DFT results

We ran rev-vdW-DF2 on gaseous In(acac)3 (from the crystal with space group P21/c, 4 formula units per primitive cell, hypothetical packing copied from the Cr analogue) and found that its dipole moment is 0.32 D and its mean In-O bond length is 2.162 Å.
When SiH2Cl2(ad) → SiH2Cl(ad) + Cl(ad) on Ni/Si-terminated NiSi(111) precovered with 2.6 × 10¹⁴ Si atoms/cm² (A = 1.16 nm²) is calculated with r2SCAN+rVV10//rev-vdW-DF2 (remark: the same calculation in rev-vdW-DF2 missed its lab check on clean surfaces' barriers; the clean surface's value is doubtful), the transition-state energy relative to that on the clean surface, both referenced to the gas phase is 0.71 eV.
We ran r2SCAN+rVV10 on 4-layer MoSe2 with AbA BcB AbA BcB stacking (notation starts at the bottom, capitals mark anions, charge added by symmetric dual gating, carriers thermalized at 300 K, structure kept fixed) (remark: not checked against measurements) and found that its share of the conduction electrons in layer 1 from the bottom at n_2D = 0.3×10¹³ cm⁻² is 0.17, its share of the conduction electrons in layer 2 from the bottom at n_2D = 0.3×10¹³ cm⁻² is 0.30, its share of the conduction electrons in layer 3 from the bottom at n_2D = 0.3×10¹³ cm⁻² is 0.39, its share of the conduction electrons in layer 4 from the bottom at n_2D = 0.3×10¹³ cm⁻² is 0.14, its share of the conduction electrons in layer 1 from the bottom at n_2D = 1×10¹³ cm⁻² is 0.21 and its share of the conduction electrons in layer 2 from the bottom at n_2D = 1×10¹³ cm⁻² is 0.28.
We ran hybrid DFT (HSE06) on ZnCdPt2 [P4/mmm] (after r2SCAN structural relaxation) and found that its resistivity–mean free path product for transport along a, constant-λ approximation is 13.9 ×10⁻¹⁶ Ω m², its resistivity–mean free path product for transport along c, constant-λ approximation is 9.40 ×10⁻¹⁶ Ω m² and its resistivity scaling figure of merit ρλ (constant-λ approximation, from orientation-averaged σ) is 12.0 ×10⁻¹⁶ Ω m².
When the gas-phase dissociative electron attachment e⁻ + InMe2(OCH2CF3) → InMe2⁻ + OCH2CF3 is calculated with ωB97M-V//ωB97X-D3(BJ) (remark: not checked against measurements), the thermodynamic energy threshold E_thr at 0 K is 2.49 eV.
We ran r2SCAN-D4//rev-vdW-DF2 on solid AsCl3 (molecular crystal, space group P212121, 4 formula units per primitive cell) (remark: the same calculation in rev-vdW-DF2 missed its lab check on differences between like compounds) and found that its E_sub (no ZPE or thermal corrections) is 52.7 kJ mol⁻¹, its ΔH_subl at T = 298 K is 47.8 kJ mol⁻¹ and its D4 London dispersion contribution to the sublimation energy (no vibrations) is 28.7 kJ mol⁻¹.
We ran HSE06-D3(BJ)//r2SCAN+rVV10 on the reaction [C6H5S]* + Ru(tmm)(CO)3 → [C6H5S]Ru(tmm)(CO)2* + CO (Ru(tmm)(CO)3 = tricarbonyl(trimethylenemethane)ruthenium) at a full inhibitor layer of benzenethiol (bound by PhSH + NH2* → C6H5S* + NH3; 3.4 per nm²) on amorphous Si3N4 film surface with NH2 and NH site densities of 4.3 and 4.3 nm⁻², respectively (supercell area of 1.16 nm²) (remark: not checked against measurements; a higher saddle may lie on the way; an unconfirmed saddle; its edge-sharing tetrahedra may be unusually reactive; one patch of a glass that a learned potential made; the slab has a lower form) and found that its apparent barrier (transition state vs. separated reactants) is 2.67 eV and its E_TS − E_IS, with the adsorbed state as initial state (IS) is 3.19 eV.
When the reaction [C4H11O3P]* + Ru(tmm)(CO)3 → [C4H11O3P]Ru(tmm)(CO)2* + CO (Ru(tmm)(CO)3 = tricarbonyl(trimethylenemethane)ruthenium) at a full inhibitor layer of butylphosphonic acid (bound by BuPO3H2 + OH* → PC4H10O3* + H2O; 3.3 per nm²) on a-HfO2 (6.7 OH/nm²) (supercell area of 1.19 nm²) is calculated with HSE06-D3(BJ)//r2SCAN+rVV10 (remark: not checked against measurements; one patch of a glass that a learned potential made), the apparent barrier (transition state vs. separated reactants) is 1.75 eV, the E_TS − E_IS, with the adsorbed state as initial state (IS) is 2.37 eV, the final-state energy with products adsorbed, relative to reactants at infinite separation is 1.31 eV and the E(separated products) − E(separated reactants) is 1.44 eV.
When CH2CHCCH on the (110) surface of molybdenum is calculated with optB88-vdW//rev-vdW-DF2 (remark: the same calculation in rev-vdW-DF2 missed its lab check on binding energies), the harmonic free energy of adsorption at 10 Pa and 200 °C is -3.21 eV, the harmonic free energy of adsorption at 10 Pa and 300 °C is -2.91 eV and the harmonic free energy of adsorption at 10 Pa and 400 °C is -2.60 eV.
When H + RhCl(CO)2 → HCl + Rh(CO)2 (abstraction, gas phase) is calculated with CCSD(T)//ωB97X-D3(BJ) (remark: the same calculation in ωB97M-V missed its lab check on transition metals' reaction enthalpies), the molar reaction enthalpy Δ_rH at T = 298 K is -54.2 kJ mol⁻¹.
When Al-terminated θ-CuAl2(100) with 7.8 O atoms per nm², deposited at random and annealed (mean (n = 2), as-cut d_12 = 1.09 Å from top layer to next (Al) layer, surface cell A = 115 Å²) is calculated with PBEsol + Boltzmann transport (remark: the same calculation in r2SCAN missed its lab check on pure metals; the bare face reconstructs in this cell), the drift-momentum loss fraction 1 − p on electron scattering (specular = 0) is 0.822, the surface-scattering contribution to the resistivity–thickness product per surface, thick-film limit, averaged over current directions is 11.62 μΩ cm nm, the Δρ·d per surface, thick-film limit, I ∥ [001] is 10.24 μΩ cm nm and the Δρ·d per surface, thick-film limit, I ∥ [010] is 13.00 μΩ cm nm.
We ran r2SCAN + T-matrix and Boltzmann transport on the K_Si defect in 3C-SiC (defect charge +1, spin moment 2 μ_B, concentration 1·10²⁰ cm⁻³, neglecting scattering by free electrons and holes) (remark: this method missed its lab check on dopants that give free carriers; the defect's scattering is probably a little low; leaves out scattering by the defect's spin or reorientation) and found that its mean defect-induced phonon scattering rate at 2 THz is 0.94 ns⁻¹, its mean defect-induced phonon scattering rate at 3 THz is 8.1 ns⁻¹, its mean defect-induced phonon scattering rate at 4 THz is 120 ns⁻¹, its mean defect-induced phonon scattering rate at 6 THz is 110 ns⁻¹, its mean defect-induced phonon scattering rate at 8 THz is 120 ns⁻¹ and its mean defect-induced phonon scattering rate at 12 THz is 100 ns⁻¹.
We ran r2SCAN+rVV10 on a rearranged model of amorphous Al2O3 with OH termination in which bromine replaces 0.9 OH groups per square nanometer (cell area 1.11 nm²) (remark: one patch of a glass that a learned potential made) and found that its initial mean Bader charge of surface Al later bonded to 1 added Br is 2.57 e, its mean Bader charge of surface Al bonded to 1 added Br, after modification is 2.54 e, its initial mean bond distance to back-bonded O neighbors, intact bonds, for surface Al that takes up 1 added Br is 1.824 Å and its mean Al–O back-bond length after modification, intact back bonds of surface Al bonded to 1 added Br is 1.805 Å.
We ran DFT (r2SCAN) on an H atom (of a hydroxyl; nearest O at 0.978 and 1.80 Å; its O has Ga at 1.85 Å (which has 4 O), Ga at 2.10 Å (5 O)) at interstitial H (charge -1; as a hydroxyl; nearest metals Ga at 2.4 Å, Ga at 2.6 Å, Ga at 2.7 Å, Ga at 2.8 Å and Ga at 2.9 Å) in amorphous Ga2O3 (remark: such values missed their lab check, which had only other elements; a learned potential made the glass; metals trap two of the electrons, and in HSE06 such forms are almost never as stable as charge +1; includes a lasting rearrangement of the glass) and found that its C_Q(²H) is 0.246 MHz and its EFG tensor asymmetry is 0.05.
We ran HSE06 on r2SCAN geometries on an O atom (bonded to 2 Ga and 1 Zn; 3.24 Å from the defect) at an O vacancy (charge +2; the missing O was bonded to 2 In and 1 Ga; nearest metals Ga at 2.4 Å, In at 2.6 Å, Ga at 3.2 Å, In at 3.3 Å and Zn at 3.4 Å) in amorphous In-Ga-Zn-O (In:Ga:Zn = 3:1:2) (remark: such values missed their lab check; a learned potential made the glass) and found that its ¹⁷O QCC (C_Q) is 5.93 MHz.
We ran r2SCAN+rVV10 on a gain peak (mostly the rock of CH3 bonded to N; the higher in wavenumber of 2 such) in the infrared difference spectrum (after less before, reacting groups only, field normal to the surface, 20 cm-1 line width) of the step O-H* + SiMe3(NMe2) → O-SiMe2(NMe2)* + CH4 on amorphous SiO2 with a surface OH density of 4.1 nm⁻² (simulation cell of 1.5 nm²) (remark: not checked against measurements; one small patch, and a learned potential made the glass; noisy force constants; the product may have lower forms) and found that its IR intensity gain per cell, expressed as a single line of equal peak height is 54 km/mol.
When an O atom (bonded to 1 In and 3 Ga; to 1 In and 2 Ga without the defect; 2.48 Å from the defect) at an O vacancy holding one H (charge -1; as H on metal; the missing O was bonded to 3 Ga; nearest metals Ga at 1.5 Å, Ga at 1.6 Å, Ga at 2.1 Å, Ga at 2.7 Å and Ga at 3.4 Å) in amorphous In-Ga-Zn-O (In:Ga:Zn = 1:4:1) is calculated with HSE06 on r2SCAN geometries (remark: such values missed their lab check; a learned potential made the glass; metals trap two of the electrons, and in HSE06 such forms are almost never as stable as charge +1), the ¹⁷O QCC (C_Q) is 3.36 MHz.
We ran HISS on self-trapped holes (peroxide, charge state +2) in amorphous In-Zn-O (In:Zn = 5:1) (on atoms within a few Å of an O site at the top of the valence band, originally bonded to Zn at 1.94 Å, In at 2.08 Å, In at 2.11 Å, Zn at 2.18 Å, Fermi level at the conduction band minimum, against the perfect film) (remark: a learned potential made the glass; not checked against measurements, and a related check on crystals missed; one site in one model) and found that its ΔE_f (charge +2) is 2.66 eV.
When Al [Fm-3m] (in tension along [210], other stresses relaxed) is calculated with DFT (r2SCAN), the strain perpendicular to both the pulling direction and [001] at 15% axial extension is -2.0 % and the strain perpendicular to both the pulling direction and [001] at 17.5% axial extension is -2.1 %.
When the elementary step Al(CH3)* + * → Al* + CH3* on Al3Sc(111) (Al/Sc termination) is calculated with r2SCAN+rVV10//rev-vdW-DF2 (remark: the same calculation in rev-vdW-DF2 missed its lab check; a stray imaginary mode, so a lower structure may lie near), the forward activation barrier from the adsorbed reactant is 1.36 eV.
When polar orthorhombic (Pca21) Hf0.5Zr0.5O2 with La on 12.5% of the cation sites and compensating vacancies on 3.12% of the O sites ((001) film, 0% epitaxial strain, one Hf14Zr14La4O62 SQS supercell) is calculated with r2SCAN+rVV10, the average Born effective charge of La is 4.26 e, the average Born effective charge of Hf is 5.24 e, the average Born effective charge of Zr is 5.24 e and the average Born effective charge of O is -2.64 e.
We ran ωB97M-V//r2SCAN+rVV10 on HCOOH on the clean rutile TiO2(110) surface (coverage 0.87 per nm², reacted: split into CHO2 (on Ti) and H (on O), 1 O-H bond opened) (remark: depends on the slab's thickness; other products may be lower) and found that its reactive adsorption energy from the gas (negative if exothermic) is -2.27 eV.
When gaseous Al(EtCp)I2 (10 Pa in 100 Pa of N2) is calculated with unimolecular rate theory on PBE0-D3(BJ) (remark: the same calculation in ωB97M-V missed its lab check on main-group rates; faster routes may be missing), the common logarithm of the upper bound to the total one-step unimolecular thermal decomposition rate in s⁻¹ at 100 °C is -12.8, the common logarithm of the upper bound to the total one-step unimolecular thermal decomposition rate in s⁻¹ at 200 °C is -7.3, the common logarithm of the upper bound to the total one-step unimolecular thermal decomposition rate in s⁻¹ at 300 °C is -3.7, the common logarithm of the upper bound to the total one-step unimolecular thermal decomposition rate in s⁻¹ at 400 °C is -1.2 and the T(k_tot,upper = 0.01 s⁻¹) for one-step unimolecular decomposition is 365 °C.
When Ga2Ta3 [P4/mbm] (after r2SCAN structural relaxation) is calculated with hybrid DFT (HSE06), the resistivity–mean free path product for transport along a, constant-λ approximation is 27.9 ×10⁻¹⁶ Ω m², the resistivity–mean free path product for transport along c, constant-λ approximation is 11.7 ×10⁻¹⁶ Ω m² and the resistivity scaling figure of merit ρλ (constant-λ approximation, from orientation-averaged σ) is 19.1 ×10⁻¹⁶ Ω m².
When a surface Ru atom (bonded to 9 Ru, and to F of the adsorbate; level with the adsorbate-free surface's top heavy atom) beside adsorbed atomic F on Ru(0001), with a full layer of H in fcc hollows (coverage 0.99 per nm²) is calculated with r2SCAN+rVV10 (remark: at best metastable, as a reacted form is lower), the shortest Ru–Ru bond is 2.63 Å, the maximum bond distance r_max(Ru–Ru) is 2.71 Å and the Ru(surface)-F(adsorbate) bond distance is 1.99 Å.
We ran optB88-vdW//rev-vdW-DF2 on the reaction Al(iPr-amd)(C2H5)2* → Al(iPr-amd)(C2H5)* + C2H5* on Al/Ni-terminated NiAl(110) (iPr-amd: N,N'-diisopropylacetamidinate) (remark: this method puts whole depositions too far uphill) and found that its reaction energy E_rxn, non-interacting separate adsorbates is -0.30 eV.
We ran harmonic transition-state theory on rev-vdW-DF2 on the surface reaction CH3NH(a) → CH3(a) + NH(a) over Si-terminated PtSi(011) (axes b < a < c) (remark: this method missed its lab check on barriers) and found that its log10 of the forward rate constant in s⁻¹ at 200 °C is -15.2, its log10 of the forward rate constant in s⁻¹ at 300 °C is -10.3 and its log10 of the forward rate constant in s⁻¹ at 400 °C is -6.9.
We ran optB88-vdW//rev-vdW-DF2 on Ru(CH2C(CH)CH2)(ads) on RuAl(100) with outermost Al layer (remark: the same calculation in rev-vdW-DF2 missed its lab check) and found that its formation energy with Ru(s), CH4(g) and H2(g) as reference states is 4.72 eV.
We ran scalar-relativistic r2SCAN on an isolated pair of neutral S and Nb atoms (lowest electronic state found, relative to the separate atoms) (remark: not checked against measurements) and found that its interaction energy at a separation of 1.8 Å is -3.122 eV and its interaction energy at a separation of 2 Å is -5.158 eV.
When t-phase Hf0.5Zr0.5O2 (space group P42/nmc) with 6.25 cation% Ge (epitaxial constraint: polar phase (111), biaxial strain -2%, orientation of lowest energy for this phase, 1 SQS, Hf15Zr15Ge2O64) is calculated with r2SCAN+rVV10 (remark: the tetragonal cell is distorted, and is tetragonal only on average), the ρ is 8.148 g cm⁻³ and the effective polar phonon frequency is 250 cm⁻¹.
When the reactant-side complex in the gas-phase protolytic ligand exchange TaF5 + (CH3)2NNH2 → Ta(CH3N(CH3)NH)F4 + HF (singlet state) is calculated with ωB97X-D3(BJ), the distance between the H and F atoms that become bonded in the reaction is 2.24 Å and the Mayer bond order of the new H–F bond made by the reaction is 0.00.
We ran r2SCAN ΔSCF on r2SCAN+rVV10 geometries on a C atom (bonded to H and 2 C; C-C 1.38 to 1.41 Å; the higher in binding energy of 2 such) of gaseous benzotriazole (in the isolated-molecule limit) and found that its C 1s XPS binding energy on the vacuum scale with single-line experimental calibration is 290.62 eV, its C 1s XPS peak shift in binding energy, referenced to C with 4 bonded H neighbours in CH4 vapour is -0.22 eV, its C 1s binding-energy shift excluding final-state relaxation, relative to C coordinated to 4 H in gaseous CH4 is 1.25 eV and its electronic relaxation part of the carbon 1s XPS shift, referenced to C attached to 4 H in CH4 vapour is -1.47 eV.